- orthorhombic ZnGeN2 (Pna21), W substituting for Ge, 1 in 8: DFT (r2SCAN) (remark: doubtful) largest single-site spin moment (m_max) 0.893 μB
- LiUN2 (I4_1/amd, no. 141): DFT (r2SCAN) largest single-site spin moment (m_max) 1.075 μB
- (100)-oriented K3NiO2 surface (P4_2/mnm, no. 136), 6.0 Å thick film: r2SCAN+rVV10 largest single-site spin moment (m_max) 0.841 μB
- (11-20)-oriented MnNiF6 surface (R-3, no. 148), 7.4 Å thick film: r2SCAN+rVV10 largest single-site spin moment (m_max) 2.781 μB
- CuPbF6 (R-3, no. 148): hybrid DFT (HSE06) largest single-site spin moment (m_max) 0.875 μB
- TiV2MoO10 (P4, no. 75), neutral Va_O (next to 1 Mo), 28-site supercell: TM (remark: doubtful: differences from other cells or methods may come from unequal k-meshes, smearings or other settings) largest single-site spin moment (m_max) 1.227 μB
- alpha-MnMoO4 (C2/m): DFT (PBEsol) (remark: not the ground state) largest single-site spin moment (m_max) 4.080 μB
- MoRuIrO6 (P3m1, no. 156): hybrid DFT (HSE06) largest single-site spin moment (m_max) 1.790 μB